{"compound": "EuZnS₂", "space_group": "R-3m", "method": "MACE-MPA-0 (machine-learned potential)", "energy of formation [eV/atom]": -1.25}
{"compound": "MgZn₂O₃", "space_group": "I-4m2", "method": "vdW-DF-C09", "volume [Å³/atom]": 12.0}
{"compound": "Hf₂Zr₂NbN₅", "space_group": "I4/mmm", "method": "PW91", "density of states within about 0.2 eV of the Fermi level [states/eV per atom]": 0.313}
{"compound": "Hg₂STe", "space_group": "P3m1", "system": "+1% uniaxial strain parallel to [0001]", "method": "PBEsol", "energy relative to the unstrained cell [meV/atom]": 0.501, "uniaxial stress, positive in tension [GPa]": 0.606}
{"compound": "AlB₅N₆", "space_group": "P3m1", "method": "TPSS", "computed smallest direct gap [eV]": 4.611}
{"compound": "titanium dioxide", "space_group": "Fd-3m", "system": "under 1.5 GPa", "method": "GFN1-xTB (tight binding)", "remark": "doubtful", "hole mass (harmonic mean over directions) [m_e]": 2.227, "experiment": "TiO2 (anatase, I41/amd) at ambient pressure: hole mass 0.8 m_e (298 K)"}
{"compound": "Y₆ScInN₈", "space_group": "P2/m", "method": "PBEsol", "energy of formation [eV/atom]": -1.63}
{"compound": "TaAsO5", "space_group": "Pnma", "method": "PBE", "computed band gap [eV]": 3.07}
{"compound": "Ta₃NbC₂", "space_group": "Pm", "method": "SCAN", "density of states within about 0.4 eV of the Fermi level [states/eV per atom]": 0.280}
{"compound": "aluminum arsenide", "system": "under uniaxial strain of +1.5% in the [111] direction, other dimensions fixed", "method": "HSE06@PBE", "computed band gap [eV]": 2.07, "experiment": "unstrained AlAs (cubic, F-43m): band gap 2.16 eV (indirect)"}
{"compound": "Ge2Bi2S5", "space_group": "Cm", "method": "r2SCAN", "hole mass (harmonic mean over directions) [m_e]": 0.605}
{"compound": "sodium yttrium oxide", "space_group": "I4₁/amd", "method": "RPBE", "remark": "without LO-TO splitting", "top optical phonon [cm-1]": 397}